DFT results

According to PBEsol, a neutral La-on-Cu antisite (LaCu) (9-fold site) in MgLaCu (P-62m) (supercell of 27 atoms) has a density of states within about 0.4 eV of the Fermi level of 0.866 states/eV per atom. According to r2SCAN, a neutral Sc interstitial (Sc_i) in Sc6GeSe2S3 (C2/m) (36-atom cell, μi = μi(pure element)) has a defect formation energy of 4.64 eV. According to LDA, the (11-20) surface of CuPt-ordered Ga2PAs (R3m) (3.9 Å film) has an ionization potential of 5.59 eV. According to r2SCAN, the (10-10) surface of Y3Ir2NiAl3 (P-62m) (12.0 Å film) has a surface energy of 1.65 J/m². At the HSE06 level, the (100) surface of VRuNiGa (I-4m2) (7.6 Å film) shows a calculated band gap of 0.00 eV. According to r2SCAN, Ga on the B site (GaB) in Nb3B2 (P4/mbm) (1 of 12 replaced) has a lattice constant a of 6.270 Å, a lattice constant c of 3.315 Å, a mean distance from the doped site to its nearest neighbour of 2.095 Å and a change in volume per atom of 2.705 %. According to PBEsol, Ba on the Ti site (BaTi) in L12 TiPt3 (Pm-3m) (1 of 8 replaced) has a lattice constant a of 3.941 Å, a mean distance from the doped site to its 12 nearest neighbours of 2.925 Å and a change in volume per atom of 3.212 %. At the PBEsol level, a neutral vacant Sc site (VSc) (18-fold site) in Sc2Co12P7 (P-6) (supercell of 42 atoms) (remark: doubtful: the average over energy may be far from the value at the Fermi level itself, and can even change the other way) shows a density of states within about 0.4 eV of the Fermi level of 0.705 states/eV per atom and a spin polarisation near the Fermi level of -0.90 %. At the PET-OMat-S (machine-learned potential) level, S substituting for Se (site 1 of 3) in Be2ZnSe3 (Cc) (1 in 18) shows a substitution energy of -0.38 eV. At the LDA level, a neutral vacant O site (VO) (site 4 of 6) in calcium carbonate-IIIb (P-1) (40-atom cell, μi = μi(pure element)) (remark: doubtful: it includes the strain energy of another functional's geometry) shows a defect formation energy of 5.41 eV. At the PBEsol level, W on the Ti site (WTi) (15-fold site) in Ti3SnN (Cmcm) (1 of 18 replaced) shows a density of states within about 0.4 eV of the Fermi level of 0.628 states/eV per atom. At the HSE06+D3(BJ) level, Cl on the Se site (ClSe) in a sheet of Pd2Te2SeS (1 of 4 replaced) (remark: doubtful) shows a work function of 6.24 eV.